In4Sb3As in P-43m, #215, neutral Sb antisite on the As site, 32-atom cell, chemical potentials of the pure elements by GGA-PBEsol -> formation energy 0.13 eV
Sr2GaTaO6 (strontium gallium tantalate) in I4/m, #87, neutral O vacancy (6-fold site), 30-atom cell, chemical potentials of the pure elements by MACE-MPA-0 (machine-learned potential) -> formation energy 6.04 eV
Al2AsPO8 in P222, #16, neutral O interstitial, 24-atom cell, chemical potentials of the pure elements by revPBE+D3(BJ) (remark: doubtful: it includes the strain energy of another functional's geometry) -> formation energy 1.11 eV
intermetallic CoAg in R-3m, #166, neutral Co antisite on the Ag site, supercell of 32 atoms, under cobalt-rich conditions by SevenNet-0 (machine-learned potential) -> formation energy 0.56 eV
sodium lithium hydride NaLi3H4 in Pm-3m, #221, neutral Li vacancy, 32-atom cell, chemical potentials of the pure elements by r²SCAN -> formation energy 3.32 eV
lead tin iodide Pb2SnI6 in P-3m1, #164, neutral Cu in an interstitial position, 36-atom cell, chemical potentials of the pure elements by PBE+D3(BJ) -> formation energy 2.13 eV
LiPbOI in C2/m, neutral I interstitial, 24-atom cell, from the pure elements by optB88-vdW (remark: doubtful: it includes the strain energy of another functional's geometry) -> formation energy 0.46 eV
KLi2PS4 in I-42m, #121, neutral Li antisite on the P site, 32-atom cell, chemical potentials of the pure elements by PET-OMat-S (machine-learned potential) -> formation energy 2.51 eV